Computed values

## TiN(111), with a full layer of O in the places of the next N, and H on one O in three, Al atom (bonded to 3 C, and to O of the surface) of intact adsorbed AlMe3, coverage 1.08 per nm²
PBEsol ΔSCF on r2SCAN+rVV10 geometries results
remark: its lab check passed, but had no case like this; an idealized termination; its calibration, in a metal, may not carry over
core-level Al 2p3/2 binding energy (from the Fermi level, calibrated to one measured line): 72.58 eV

## pristine NiAl(110), surface Al atom (bonded to 6 Ni and 4 Al, and to Cl of the adsorbate; level with the adsorbate-free surface's top heavy atom) beside reacted Si2Cl6 (split into Cl5Si2 (on Ni) and Cl (on Al and Ni)), coverage 1.08 per nm²
PBEsol ΔSCF on r2SCAN+rVV10 geometries results
remark: its lab check passed, but had no case like this; its calibration, in a metal, may not carry over; other products may be lower
core-level Al 2p3/2 binding energy (from the Fermi level, calibrated to one measured line): 72.96 eV

## bare a-Al2O3, Al atom (bonded to 2 C and Cl, and to O of the surface) of intact adsorbed AlMe2Cl, coverage 0.90 per nm²
PBEsol ΔSCF on r2SCAN+rVV10 geometries results
remark: its lab check passed, but had no case like this; one small patch, and a learned potential made the glass; its calibration, in a metal, may not carry over; at best metastable, as a reacted form is lower
core-level Al 2p3/2 binding energy (from the vacuum level of the adsorbate-free surface, calibrated to one measured line): 79.01 eV

## pristine RuAl(110), surface Al atom (bonded to 6 Ru and 3 Al, and to F of the adsorbate; level with the adsorbate-free surface's top heavy atom) beside reacted MoF6 (split into F5Mo (on Al and Ru) and F (on Al and Ru)), coverage 1.00 per nm²
PBEsol ΔSCF on r2SCAN+rVV10 geometries results
remark: its lab check passed, but had no case like this; its calibration, in a metal, may not carry over; other products may be lower
core-level Al 2p3/2 binding energy (from the Fermi level, calibrated to one measured line): 72.30 eV